Task: estimate the PBEsol result for Al2Te3 [I4_1md].
Answer: cell volume per atom 34.6 Å^3/atom

Task: estimate the PET-OMat-S+D3(BJ) (machine-learned potential) result for Ga5AlSb6 [P31m].
Answer: second-order elastic constant C44 23.79 GPa, Hill-averaged Poisson ratio 0.265, empirical Vickers hardness estimate 4.220 GPa, longitudinal sound speed in the polycrystalline material 4.062 km s⁻¹, vt (polycrystal) 2.297 km s⁻¹ and Debye characteristic temperature from elastic data 247.8 K

Q: What does r²SCAN give for Al2BP3 [P3m1] (-0.5% biaxial strain in the (0001) plane)?
A: The total energy per atom referenced to zero strain is 0.609 meV atom⁻¹ and the mean in-plane stress σ∥ (positive = tensile) is -1.062 GPa.

Task: estimate the vdW-DF3-opt2 result for Si5CGe4 [I-4m2].
Answer: DOS within ~0.2 eV of EF 0.050 states/eV per atom

Task: estimate the PET-OMat-S (machine-learned potential) result for Ta3Nb2 [R-3m].
Answer: second-order elastic constant C44 30.41 GPa, Hill-averaged Poisson ratio 0.433, longitudinal sound speed in the polycrystalline material 3.995 km s⁻¹, vt (polycrystal) 1.369 km s⁻¹ and Debye characteristic temperature from elastic data 176.0 K

Task: estimate the LDA result for In2Ga2BAs5 [I-4m2] (+1.5% uniaxial strain along [110]).
Answer: total energy per atom referenced to zero strain 1.110 meV atom⁻¹ and uniaxial stress σ (positive in tension) 1.089 GPa

Q: What does BLYP give for LiBaBi [P6_3/mmc]?
A: The computed minimum vertical band gap is 0.818 eV.

Task: estimate the PBEsol result for YGaO3 [R-3c].
Answer: orientationally averaged effective hole mass (harmonic average) 1.277 m_e